compound	method	bond length r(Ir–F) (reactant 1, reacting bond) [Å]	Mayer bond order in reactant 1 of the Ir–F bond involved in the reaction	net charge on the Ir atom in reactant 1 by Hirshfeld partitioning [e]	length of the hydrogen–nitrogen bond that reacts in the second reactant [Å]	second-reactant Mayer bond order for the H–N bond that undergoes reaction
the gas-phase protolysis IrF6 + (CH3)2NNH2 → Ir(CH3N(CH3)NH)F5 + HF	ωB97X-D3(BJ)	1.83	0.96	0.87	1.01	0.99